Computed values

DFT (PBEsol) gives MnCuPd2 (Pmmm) (remark: not the ground state) a N(E) within ~0.2 eV of EF of 0.401 states/eV per atom, a mean Fermi speed of 4.916 10⁵ m/s, a spin polarisation of the electronic states near the Fermi level of -10.41 % and a maximum spin magnetic moment on a single atom of 3.876 Bohr magnetons.

PBE+U predicts that NaV4O10 (C2/m) has a lattice parameter a of 11.69 Å, a b-axis lattice constant of 3.701 Å, a c of 9.301 Å and a β (conventional cell) of 91.40 deg.

DFT-LDA gives a two-dimensional structure of GeSb2S4 (biaxial strain ε∥ = +0.5%) (remark: doubtful) a work function Φ of 6.22 eV.

DFT-LDA gives MgSnO2 (P4mm) an electron effective mass of 0.32 m_e.

optB88-vdW predicts that Ba3Ti2PbO9 (Cmmm) has an electron effective mass of 0.48 m_e.

r2SCAN meta-GGA predicts that LaScBr4Cl2 (Pm) has a mean atomic volume of 31.8 Å3/atom.

PBE+D3(BJ) predicts that TaPtS4 (P2/m) has a mean atomic volume of 19.1 Å3/atom.

HSE06@PBE predicts that Cs2IBr (Fm-3m) has a calculated band gap Eg of 5.30 eV.